Simulation summary

With transition-state theory on optB88-vdW//r2SCAN+rVV10, we obtain for the reaction O-H* + Mo(MeCp)(CO)2(NO) → O-Mo(CO)2(NO)* + MeCpH (Mo(MeCp)(CO)2(NO) = dicarbonyl(methylcyclopentadienyl)(nitrosyl)molybdenum) at a full inhibitor layer of aniline (bound by aniline + OH* → C6H6N* + H2O; 4.5 per nm²) on amorphous Al2O3 with 7.2 OH/nm² (A = 1.11 nm², P = 10 Pa) (remark: not checked against measurements; from a constrained structure, not a true saddle; one patch of a glass that a learned potential made; the final products' energy is unknown; the slab has a lower form; with estimated vibrations) a log10 of the net rate per site in s⁻¹, ignoring competing reactions (150 °C) of -85.1, a log10 of the net rate per site in s⁻¹, ignoring competing reactions (250 °C) of -69.2 and a log10 of the net rate per site in s⁻¹, ignoring competing reactions (350 °C) of -58.5.

With r2SCAN+rVV10, we obtain for the etch step (*Ge)2(*GeCl)GeCl + Cl2(g) → (*Ge)2GeCl2 + *GeCl2 (Cl2 breaking the Ge-Ge dimer bond) on Ge(100)-(2×1):Cl with one Cl on each dimer atom (1.28 nm² slab cell) a zero-point correction to the adsorption energy before reaction of 0.01 eV and a zero-point correction to the reaction energy (from the separated reactants to the product) of 0.04 eV.

Calculations on the aqueous cleavage of the Si-O bond of SiF2-O in the ring SiF2O(SiH2O) (a cluster model of strained SiO2) by HF (3 further explicit waters, etchant at 1 mol/L, associative path) with B3LYP-D4/C-PCM (remark: this method missed its lab check; rough, as its top isn't a saddle) yield a Gibbs energy rise at 25 °C (between the two points that set ωB97M-V's barrier) of 26.8 kJ/mol.

With RPBE//rev-vdW-DF2, we obtain for the N(CH3)3 adlayer on the Al-terminated Al3Ti(110) surface (slab cell with a surface area of 1.4 nm²) (remark: not checked against measurements; at best metastable in rev-vdW-DF2) a mean adsorption energy per adsorbate (negative if bound) (2.9 per nm²) of 0.14 eV.